{"formula": "Ag2H", "sg": "P-3m1, No. 164", "xc": "DFT-LDA", "density of states within about 0.2 eV of the Fermi energy [states/eV per atom]": 0.138}
{"formula": "NbPBr", "sg": "P-6m2", "xc": "PBE+D3(BJ)", "remark": "doubtful", "density of states within about 0.2 eV of the Fermi energy [states/eV per atom]": 0.399}
{"formula": "PdReS4", "sg": "P2/m, No. 10", "xc": "rev-vdW-DF2", "density of states within about 0.2 eV of the Fermi energy [states/eV per atom]": 0.592}
{"formula": "FeIrMn2", "sg": "Fm-3m", "case": "+1% uniaxial strain along [001]", "xc": "DFT-LDA", "density of states within about 0.2 eV of the Fermi energy [states/eV per atom]": 1.041, "⟨v_F⟩ [10⁵ m/s]": 2.924, "spin polarization near the Fermi level [%]": 68.98, "largest local magnetic moment (spin contribution) [μB]": 2.349, "E(ε) − E(0) [meV atom⁻¹]": 0.320, "uniaxial stress (tension positive) [GPa]": 0.849}
{"formula": "GaIn2", "sg": "I4/mmm", "xc": "PBE+rVV10L", "density of states within about 0.2 eV of the Fermi energy [states/eV per atom]": 0.411}
{"formula": "SnCdS2", "sg": "P4mm, No. 99", "xc": "AM05", "remark": "doubtful", "density of states within about 0.2 eV of the Fermi energy [states/eV per atom]": 0.132}
{"formula": "Ni3Fe", "sg": "I4/mmm, No. 139", "xc": "BLYP", "density of states within about 0.2 eV of the Fermi energy [states/eV per atom]": 1.013, "⟨v_F⟩ [10⁵ m/s]": 2.356, "spin polarization near the Fermi level [%]": -68.45, "largest local magnetic moment (spin contribution) [μB]": 2.771, "expt.": "Ni3Fe (Pm-3m): ordered moment = 3 μB (for Fe, ordered alloy, approximate value, neutron scattering)"}
{"formula": "ZrWC2", "sg": "P-6m2, No. 187", "case": "-2% biaxial strain in the (0001) plane", "xc": "DFT (PBE)", "density of states within about 0.2 eV of the Fermi energy [states/eV per atom]": 0.644, "⟨v_F⟩ [10⁵ m/s]": 3.202, "E(ε) − E(0) [meV atom⁻¹]": 18.25, "average in-plane stress (tensile positive) [GPa]": -12.82}